DFT results

Crystal, System, Method, Remark, Energy difference from the AcBbA BcCaB-stacked bilayer [meV per unit cell]
bilayer of α-In2Se3 (fourfold side down) on α-In2Se3 (fourfold side up) midway between AcBbA BcCaB and AcBbA CaAbC stacking, "at -1% biaxial strain, sites lettered from the bottom, anions in capitals", HSE06-D3(BJ) on r2SCAN+rVV10 geometries, "not checked against measurements; a layer's own planes slip at some shifts, so it may keep its form only by symmetry; sensitive to the layer spacing, which this method didn't relax", 28.00